Simulation summary

Formula & Space group & System & measured & Functional & Remark & Electron band mass [m_e] \\
\hline
NbCsS$_3$ & Amm2, no. 38 & - & - & r2SCAN meta-GGA & doubtful: it relaxed to a cell whose proportions differ from the given one's by over 8% & 0.67 \\
HgNa$_2$Br$_4$ & Cmmm, no. 65 & - & - & r2SCAN meta-GGA & - & 0.43 \\
ZrSnO$_3$ & Amm2, no. 38 & -0.5% (010) biaxial strain & - & GLLB-SC & - & 0.40 \\
HgI$_2$ & Cmc2$_1$, no. 36 & - & HgI2 (phase not stated): electron mass = 0.39 m_e (along c, polaron mass, at 5 K or lower, cyclotron resonance) & r2SCAN+rVV10 & - & 0.77 \\
Mg$_6$Cd$_2$S$_5$Te$_3$ & P3m1, no. 156 & (0001)-plane biaxial strain: +1%, cell clamped out of plane & - & r2SCAN meta-GGA & - & 0.29 \\
C$_{16}$H$_{11}$ClO & P1, no. 1 & - & - & r2SCAN+D3(BJ) & doubtful & 5.81 \\
C$_8$H$_9$NOTe & P$\bar{1}$, no. 2 & at a pressure of 1.5 GPa & - & r2SCAN+D3(BJ) & - & 2.38 \\
CrGe$_2$ & P6$_2$22, no. 180 & - & - & r2SCAN meta-GGA & doubtful & 2.31 \\